Crystal	System	Method	Remark	Result
non-crystalline Hf$_{22.7}$Ta$_{5.2}$Si$_{4.5}$O$_{67.5}$	-	r2SCAN+rVV10	a learned potential made the glass	density 8.24 g/cm3
non-crystalline Si–Mg–O–N (35.9 at.% Si, 4.9 at.% Mg, 24.3 at.% O and 34.9 at.% N)	-	r2SCAN+rVV10	a learned potential made the glass; this method failed its lab check; its conductivities tend to be low	harmonic (Allen-Feldman) thermal conductivity at 600 K 1.53 W m-1 K-1
non-crystalline GeO$_2$	Si on the Ge site	hybrid DFT (HSE06)	this method failed its lab check; a learned potential made the glass; the carrier often lies away from the defect; often metastable	standard deviation of the (0/-2) charge transition level above the VBM across sites 0.33 eV
amorphous Al65Si35 oxynitride with 37% N	-	r2SCAN+rVV10	a learned potential made the glass	c$_v$ (harmonic, 100 K) 0.209 J/g·K; c$_v$ (harmonic, 150 K) 0.374 J/g·K; c$_v$ (harmonic, 200 K) 0.522 J/g·K; c$_v$ (harmonic, 250 K) 0.648 J/g·K; c$_v$ (harmonic, 300 K) 0.751 J/g·K; c$_v$ (harmonic, 400 K) 0.899 J/g·K